Calculated properties

Formula  Space group  Case  Theory  Remark  Result
the gas-phase dissociative ionization e⁻ + MoOClBr → MoClBr⁺ + O + 2 e⁻  -  -  ωB97M-V//ωB97X-D3(BJ)  not checked against measurements  thermochemical threshold energy at 0 K 15.12 eV
amorphous InGaZnO<sub>4</sub> with 6.9 OH groups/nm²  -  surface Ga atom (bonded to 5 O; 1.4 Å below the adsorbate-free surface's top heavy atom) beside intact adsorbed Si2Cl6, adsorbate coverage of 0.86 per nm²  PBEsol ΔSCF on r2SCAN+rVV10 geometries  its lab check passed, but had no case like this; one small patch, and a learned potential made the glass; the surface is metastable, as it has a lower form; its calibration, in a metal, may not carry over; at best metastable, as a reacted form is lower; a bond of the surface opens  core-level Ga 2p3/2 binding energy (from the vacuum level of the adsorbate-free surface, calibrated to one measured line) 1121.32 eV
Cu  Fm-3m  B step (close-packed, with a triangular microfacet) on the (111) surface, unreconstructed, one layer high, from the vicinal (775) surface with terraces 13.8 Å wide, for the Cu atom with 11 neighbours within 3.03 Å  PBEsol  -  outward displacement from the bulk site (normal to the vicinal surface) 0.03 Å; mean change in its bond lengths from the bulk 0.0 %; centre of its occupied d states (relative to the Fermi level) -2.81 eV
reaction SiHI* → SiH* + I* on Si-terminated ZrSi2(021) (axes c < a < b)  -  -  RPBE//rev-vdW-DF2  -  activation barrier from the adsorbed reactant 0.32 eV
monoclinic (P21/c) Hf0.5Zr0.5O2 with Eu on 6.25% of the cation sites and compensating vacancies on 1.56% of the O sites  -  stress-free, one quasi-random Hf15Zr15Eu2O63 cell  PBEsol  -  mean static permittivity (at fixed strain) 19.3; lowest principal static permittivity (at fixed strain) 16.0; middle principal static permittivity (at fixed strain) 20.1; highest principal static permittivity (at fixed strain) 21.7
isolated neutral Ag–Ba atom pair  -  for the lowest-energy unrestricted determinant found  scalar-relativistic r2SCAN  -  expectation value of S² (2.4 Å apart) 0.75; expectation value of S² (2.6 Å apart) 0.75
decomposition of surface-bound CH<sub>3</sub>Br to surface-bound CH<sub>3</sub> and bromine adatom on Mo(111)  -  -  rev-vdW-DF2  -  C-Br distance in the transition state (breaking bond) 2.23 Å; magnitude of the transition state's imaginary frequency (rigid slab) 151 cm-1; net Bader charge on the adsorbate in the transition state -0.30 e; zero-point correction to the forward barrier -0.05 eV
gas-phase dissociation GaMeCl2⁻ → GaCl2 + CH3⁻  -  -  ωB97M-V//ωB97X-D3(BJ)  not checked against measurements  dissociation energy at 0 K 4.29 eV
α-cristobalite SiO2(101) with 4.9 single silanols per nm²  -  Si atom (in Cl4Si2; bonded to 3 Cl and Si) of the adsorbed product of the step O-Si(SiCl3)Cl2* + H → O-Si(SiCl3)Cl* + HCl (earlier: Si2Cl6 binds at O-H and loses Cl as HCl; SiCl3 = trichlorosilyl), coverage 0.61 per nm²  r2SCAN+rVV10  the product may have lower forms  shortest bond length Si-Cl 2.04 Å; longest bond length Si-Cl 2.05 Å; bond length Si-Si 2.36 Å; height above the adsorbate-free surface's top heavy atom 2.1 Å
gas-phase dissociation MoO2(Me-amd) → MoO(Me-amd) + O  -  Me-amd: N,N'-dimethylacetamidinato  r2SCAN-D4//ωB97X-D3(BJ)  not checked against measurements  bond dissociation energy at 0 K 7.06 eV
holes self-trapped as a peroxide in the +2 charge state in amorphous gallium zinc oxide (Ga:Zn atomic ratio 2:1)  -  located within a few Å of an O atom contributing to the VBM, whose bonds to Zn were originally 1.86, 1.87 and 1.90 Å long  DD-PBE0  a learned potential made the glass; not checked against measurements, and a related check on crystals missed; a single hole may be bound too weakly; one site in one model  effective correlation energy U -0.51 eV
gas-phase ion-pair formation e⁻ + AlH(OMe) → AlH⁺ + OCH3⁻ + e⁻  -  -  B2GP-PLYP-D3(BJ)//ωB97X-D3(BJ)  not checked against measurements  thermochemical threshold energy at 0 K 10.11 eV
surface reaction Ta(CH<sub>3</sub>)<sub>2</sub>(NH<sub>3</sub>)Cl<sub>2</sub>(a) → Ta(CH<sub>3</sub>)<sub>2</sub>(NH<sub>2</sub>)Cl<sub>2</sub>(a) + H(a) on the N termination of ε-TaN(10-11)  -  -  optB88-vdW//rev-vdW-DF2  the same calculation in rev-vdW-DF2 missed its lab check; further bonds break past the saddle  activation barrier from the adsorbed reactant 1.00 eV
In-Ga-Zn oxide (amorphous, 3:2:1 metal atomic ratio)  -  O atom (bonded to 2 Ga and 1 Zn; 3.88 Å from the defect) at an O vacancy holding one H (charge -1; as H on metal; the missing O was bonded to 2 In and 2 Ga; nearest metals In at 2.0 Å, In at 2.3 Å, Ga at 2.3 Å, Ga at 2.3 Å and In at 2.9 Å)  r2SCAN  such values missed their lab check; a learned potential made the glass; it may ionize in a larger cell; metals trap two of the electrons, and in HSE06 such forms are almost never as stable as charge +1  quadrupole coupling C_Q of ¹⁷O 3.83 MHz; field-gradient asymmetry η 0.63
monoclinic P21/c HfO<sub>2</sub> with 6.25% cation-site B doping and 1.56% of O sites vacant for charge compensation  -  no applied stress, one SQS realization with cell contents Hf<sub>30</sub>B<sub>2</sub>O<sub>63</sub>  LDA  not checked against measurements  shortest edge of the pseudocubic cell 5.054 Å; middle edge of the pseudocubic cell 5.097 Å; longest edge of the pseudocubic cell 5.252 Å
Zr<sub>5</sub>Sb<sub>4</sub>  P6<sub>3</sub>/mcm, No. 193  DFT-r2SCAN optimised crystal structure  PBEsol + Boltzmann transport with a constant mean free path  the same calculation in r2SCAN missed its lab check; the mean Hall coefficient's sign depends on the scattering that is assumed; so anisotropic that a polycrystal's value can lie far from the mean  ordinary weak-field Hall coefficient at 295 K (negative if electron-like) (field along a) -4.84 ×10⁻¹⁰ m³/C; ordinary weak-field Hall coefficient at 295 K (negative if electron-like) (field along c) 16.4 ×10⁻¹⁰ m³/C; ordinary weak-field Hall coefficient at 295 K (negative if electron-like) (averaged over directions) 2.23 ×10⁻¹⁰ m³/C
amorphous HfO<sub>2</sub> with 6.7 OH/nm²  -  reaction RuCp2 → Ru(C5H5)* + C5H5* (RuCp2 = bis(cyclopentadienyl)ruthenium), supercell area of 1.19 nm²  optB88-vdW//r2SCAN+rVV10  r2SCAN+rVV10 missed its lab check on barriers; a higher saddle may lie on the way; a lower path may exist; crowded by its periodic images; one patch of a glass that a learned potential made; the saddle covers only part of the step; the saddle may be that of another motion  activation barrier (from the adsorbed state) 2.66 eV; transition-state energy (relative to the separated reactants) 1.53 eV
WSi<sub>2</sub>  I4/mmm, No. 139  gold diffusing by the vacancy mechanism, Si-substitutional, in a pair with V_Si, rich limits at Δμ<sub>i</sub> = 0 or zero vacancy formation energy, whichever is reached first, without other compounds  RPBE on r2SCAN geometries  the same calculation in r2SCAN missed its lab check; may not be converged with the cell's size; diffusion in real samples may be far faster  activation energy of diffusion with equilibrium vacancies (W-rich) 2.13 eV; activation energy of diffusion with equilibrium vacancies (Si-rich) 2.58 eV
α-Si<sub>3</sub>N<sub>4</sub>  -  B<sub>i</sub>  r2SCAN with HSE06 band edges  a lower state may be missing; an unsure finite-size correction; the host's gap may be too narrow  transition level above valence band (+3/+2) 1.55 eV; transition level below conduction band (+3/+2) 4.58 eV
CaPd<sub>5</sub>  P6/mmm, No. 191  DFT-r2SCAN optimised crystal structure  r2SCAN + SOC  -  mean Fermi velocity 4.70 ×10⁵ m/s
La on Zr's site in a stack of orthorhombic Hf0.5Zr0.5O2 between W(001) electrodes with 6.0 more O per nm²  -  2.7 Å from the electrode's outermost atomic layer at interface 1, bonded to 7 O, 7.5×10¹³ cm⁻²  PBEsol  one site in one model  number of Bader electrons that the electrode gains from the defect -0.59; Bader charge of the La atom 2.00 e
Σ3 (112) symmetric tilt grain boundary about the [1-10] axis in CsCl-type RuAl, with Sn substituting for Ru  -  with 1.15 solute atoms per square nanometre  r2SCAN  not checked against measurements  segregation energy from the same sort of site in bulk RuAl (negative if bound) (most stable site) -0.60 eV
the Rh vacancy on Rh/Si-terminated MnP-type RhSi(010)  -  ideal cut  PBEsol  the same calculation in r2SCAN missed its lab check on pure metals' adatoms; a lower path may exist  migration barrier (across [100]) 2.84 eV; activation energy of diffusion, formation plus migration (across [100], stoichiometric crystal at 300 °C) 3.69 eV
BaPd<sub>2</sub>P<sub>4</sub>  I4/mmm, No. 139  DFT-r2SCAN optimised crystal structure  r2SCAN + Boltzmann transport with a constant mean free path  this method missed its lab check  apparent carrier density from the size of the mean Hall coefficient at 295 K 0.471 ×10²² cm⁻³; Hall mobility at 295 K per nm of mean free path 4.31 cm²/(V s)